First-principles data

Formula; Symmetry; Method; Result
Ca5Al2Sb6; No. 55; r2SCAN+rVV10; "m*_DOS (electrons) 0.84 m0; effective density of states in the conduction band at room temperature 1.9e+19 cm⁻³; energy separation to the next conduction band 0.00 eV; hole effective mass 0.44 m0; hole density-of-states effective mass 1.5 m0; effective density of states at the valence band edge at room temperature 4.6e+19 cm⁻³"
Tl2AuBr5; No. 12; r2SCAN+rVV10; "m*_DOS (electrons) 1.1 m0; effective density of states in the conduction band at room temperature 3e+19 cm⁻³; energy separation to the next conduction band 2.89 eV; hole effective mass 1.5 m0; hole density-of-states effective mass 3.1 m0; effective density of states at the valence band edge at room temperature 1.4e+20 cm⁻³"
BaMnGe2S6; C2/c; r2SCAN; "m*_DOS (electrons) 1.6 m0; effective density of states in the conduction band at room temperature 5e+19 cm⁻³; energy separation to the next conduction band of the same spin 0.00 eV; hole effective mass 2.9 m0; hole density-of-states effective mass 2.6 m0; effective density of states at the valence band edge at room temperature 1e+20 cm⁻³"
C2H8NCl; No. 11; r2SCAN+rVV10; "m*_DOS (electrons) 0.91 m0; effective density of states in the conduction band at room temperature 2.2e+19 cm⁻³; energy separation to the next conduction band 0.72 eV; hole effective mass 6.0 m0; hole density-of-states effective mass 10 m0; effective density of states at the valence band edge at room temperature 8.2e+20 cm⁻³"
RbNpVCl6; P-31c; r2SCAN+U+rVV10; "m*_DOS (electrons) 19 m0; effective density of states in the conduction band at room temperature 2.1e+21 cm⁻³; energy separation to the next conduction band of the same spin 0.00 eV; hole density-of-states effective mass 21 m0; effective density of states at the valence band edge at room temperature 2.4e+21 cm⁻³; spacing between the uppermost valence band and the next one of like spin 0.00 eV"
ordered Mg0.2Zn0.8O; No. 156; r2SCAN; "m*_DOS (electrons) 0.28 m0; effective density of states in the conduction band at room temperature 3.7e+18 cm⁻³; energy separation to the next conduction band 0.38 eV; hole effective mass 2.2 m0; hole density-of-states effective mass 2.8 m0; effective density of states at the valence band edge at room temperature 1.2e+20 cm⁻³"
Cs3LaTm2Se6; No. 12; r2SCAN+rVV10; "m*_DOS (electrons) 1.2 m0; effective density of states in the conduction band at room temperature 3.3e+19 cm⁻³; energy separation to the next conduction band 0.47 eV; hole effective mass 0.90 m0; hole density-of-states effective mass 1.6 m0; effective density of states at the valence band edge at room temperature 5.2e+19 cm⁻³"
RbCrGeS3; P21/m; r2SCAN; "m*_DOS (electrons) 1.0 m0; effective density of states in the conduction band at room temperature 2.6e+19 cm⁻³; energy separation to the next conduction band of the same spin 0.02 eV; ΔE from CBM to opposite-spin CBM 0.44 eV; hole effective mass 1.0 m0; hole density-of-states effective mass 1.9 m0"
KAcPo2; No. 166; r2SCAN+rVV10; "m*_DOS (electrons) 1.2 m0; effective density of states in the conduction band at room temperature 3.4e+19 cm⁻³; energy separation to the next conduction band 1.63 eV; hole effective mass 0.79 m0; hole density-of-states effective mass 1.3 m0; effective density of states at the valence band edge at room temperature 3.7e+19 cm⁻³"
Rb5YbO4; No. 59; r2SCAN; "m*_DOS (electrons) 24 m0; effective density of states in the conduction band at room temperature 3e+21 cm⁻³; energy separation to the next conduction band of the same spin 0.00 eV; hole density-of-states effective mass 20 m0; effective density of states at the valence band edge at room temperature 2.3e+21 cm⁻³; spacing between the uppermost valence band and the next one of like spin 0.00 eV"
Cu2U3Se7; No. 173; r2SCAN; "m*_DOS (electrons) 6.9 m0; effective density of states in the conduction band at room temperature 4.6e+20 cm⁻³; energy separation to the next conduction band of the same spin 0.00 eV; ΔE from CBM to opposite-spin CBM 0.79 eV; hole effective mass 0.83 m0; hole density-of-states effective mass 0.64 m0"
Na4Pm3TbS8; No. 166; r2SCAN; "m*_DOS (electrons) 0.83 m0; effective density of states in the conduction band at room temperature 1.9e+19 cm⁻³; energy separation to the next conduction band 0.03 eV; hole effective mass 1.4 m0; hole density-of-states effective mass 3.8 m0; effective density of states at the valence band edge at room temperature 1.9e+20 cm⁻³"
Rb3GePSe7; No. 2; r2SCAN+rVV10; "m*_DOS (electrons) 2.4 m0; effective density of states in the conduction band at room temperature 9.4e+19 cm⁻³; energy separation to the next conduction band 0.16 eV; hole effective mass 7.3 m0; hole density-of-states effective mass 6.9 m0; effective density of states at the valence band edge at room temperature 4.6e+20 cm⁻³"
RbGe3NbO9; No. 188; r2SCAN; "m*_DOS (electrons) 2.2 m0; effective density of states in the conduction band at room temperature 8.3e+19 cm⁻³; energy separation to the next conduction band 0.03 eV; hole effective mass 3.4 m0; hole density-of-states effective mass 8.5 m0; effective density of states at the valence band edge at room temperature 6.2e+20 cm⁻³"
kyawthuite (BiSbO4); -; r2SCAN; "m*_DOS (electrons) 0.91 m0; effective density of states in the conduction band at room temperature 2.2e+19 cm⁻³; energy separation to the next conduction band 1.04 eV; hole effective mass 0.98 m0; hole density-of-states effective mass 1.7 m0; effective density of states at the valence band edge at room temperature 5.5e+19 cm⁻³"
BaBeO2; No. 152; r2SCAN; "m*_DOS (electrons) 3.5 m0; effective density of states in the conduction band at room temperature 1.7e+20 cm⁻³; energy separation to the next conduction band 0.27 eV; hole effective mass 4.3 m0; hole density-of-states effective mass 12 m0; effective density of states at the valence band edge at room temperature 1.1e+21 cm⁻³"
Ca4AsSe2Cl; No. 139; r2SCAN+rVV10; "m*_DOS (electrons) 0.82 m0; effective density of states in the conduction band at room temperature 1.8e+19 cm⁻³; energy separation to the next conduction band 0.00 eV; hole effective mass 0.77 m0; hole density-of-states effective mass 1.6 m0; effective density of states at the valence band edge at room temperature 5.1e+19 cm⁻³"
Mg2PaOsO8; No. 65; r2SCAN; "m*_DOS (electrons) 3.7 m0; effective density of states in the conduction band at room temperature 1.8e+20 cm⁻³; energy separation to the next conduction band of the same spin 0.24 eV; hole effective mass 1.9 m0; hole density-of-states effective mass 4.4 m0; effective density of states at the valence band edge at room temperature 2.3e+20 cm⁻³"
ordered Na0.5Li0.5CaF3; No. 146; r2SCAN; "m*_DOS (electrons) 0.62 m0; effective density of states in the conduction band at room temperature 1.2e+19 cm⁻³; energy separation to the next conduction band 2.00 eV; hole effective mass 23 m0; hole density-of-states effective mass 23 m0; effective density of states at the valence band edge at room temperature 2.8e+21 cm⁻³"
C14H8Cl5O3PS; No. 2; r2SCAN+rVV10; "m*_DOS (electrons) 4.4 m0; effective density of states in the conduction band at room temperature 2.3e+20 cm⁻³; energy separation to the next conduction band 0.05 eV; hole effective mass 4.7 m0; hole density-of-states effective mass 5.6 m0; effective density of states at the valence band edge at room temperature 3.4e+20 cm⁻³"
(NO)(BrOF4); No. 62; r2SCAN+rVV10; "m*_DOS (electrons) 10 m0; effective density of states in the conduction band at room temperature 8.3e+20 cm⁻³; energy separation to the next conduction band 0.00 eV; hole effective mass 8.8 m0; hole density-of-states effective mass 12 m0; effective density of states at the valence band edge at room temperature 1e+21 cm⁻³"
RbPaWO6; No. 74; r2SCAN; "m*_DOS (electrons) 1.8 m0; effective density of states in the conduction band at room temperature 6.1e+19 cm⁻³; energy separation to the next conduction band 0.06 eV; hole effective mass 4.8 m0; hole density-of-states effective mass 4.8 m0; effective density of states at the valence band edge at room temperature 2.6e+20 cm⁻³"
CuAlBr3Cl; No. 1; r2SCAN+rVV10; "m*_DOS (electrons) 0.36 m0; effective density of states in the conduction band at room temperature 5.5e+18 cm⁻³; energy separation to the next conduction band 1.18 eV; hole effective mass 13 m0; hole density-of-states effective mass 14 m0; effective density of states at the valence band edge at room temperature 1.3e+21 cm⁻³"
CaTcCl6; No. 12; r2SCAN+rVV10; "m*_DOS (electrons) 5.2 m0; effective density of states in the conduction band at room temperature 3e+20 cm⁻³; energy separation to the next conduction band of the same spin 0.17 eV; hole effective mass 14 m0; hole density-of-states effective mass 14 m0; effective density of states at the valence band edge at room temperature 1.3e+21 cm⁻³"